{"formula": "a-SiO2 (4.1 OH/nm²)", "case": "band of the Si-O stretch of OH bonded to Si (mixed with the motion of the slab's own bonds; the lower in wavenumber of 2 such; 4 modes per cell) at the reacting site before the step O-H* + O-Ru(C5H5)* → (O)2Ru* + CpH (earlier: RuCp2 binds at O-H and loses Cp as CpH), 1.5 nm² cell", "xc": "DFT (PBEsol)", "remark": "not checked against measurements; one small patch, and a learned potential made the glass; rough, from few k-points", "integrated IR absorption intensity per cell, summed over both in-plane polarisations [km/mol]": 1500}
{"formula": "clean monoclinic HfO2(-111) surface", "case": "band of the skeletal bend at N bonded to two C, Hf and Si (mixed with the skeletal bend at Si bonded to two C, N and O; one mode per cell) at the reacting site after the step SiMe2(NMe2)2 → SiMe2(NMe2)* + NMe2*, 1.3 nm² cell", "xc": "DFT (PBEsol)", "remark": "not checked against measurements; the product may have lower forms", "per-cell infrared absorption intensity for light polarized normal to the surface [km/mol]": 3.1}
{"formula": "amorphous Si3N4 with 4.3 NH2 and 4.3 NH per nm²", "case": "band of the antisymmetric deformation of CH3 bonded to Si (6 modes per cell) at the reacting site after the step N-H* + SiMe3(NMe2) → N-SiMe3* + HNMe2, 1.2 nm² cell", "xc": "r2SCAN+rVV10", "remark": "not checked against measurements; one small patch, and a learned potential made the glass; the product may have lower forms", "per-cell infrared absorption intensity for light polarized normal to the surface [km/mol]": 5.3}
{"formula": "otherwise H-covered Si(001)-2×1", "case": "band of the antisymmetric deformation of SiH3 bonded to Ge (4 modes per cell) at the reacting site after the step Si2H6(g) → SiH3* + SiH3* (at the two atoms of one dimer (bare Ge and bare Ge)), 2.4 nm² cell", "xc": "r2SCAN+rVV10", "remark": "not checked against measurements; the product may have lower forms", "per-cell infrared absorption intensity for light polarized normal to the surface [km/mol]": 4.6}
{"formula": "a-InGaZnO4 (6.9 OH/nm²)", "case": "band of the scissor of SiH2 bonded to N and O (one mode per cell) at the reacting site before the step O-SiH2(NHtBu)* + H2O → O-SiH2(OH)* + tBuNH2 (earlier: SiH2(NHtBu)2 binds at O-H and loses NHtBu as tBuNH2), 1.2 nm² cell", "xc": "rev-vdW-DF2", "remark": "not checked against measurements; one small patch, and a learned potential made the glass", "per-cell infrared absorption intensity for light polarized normal to the surface [km/mol]": 0.1}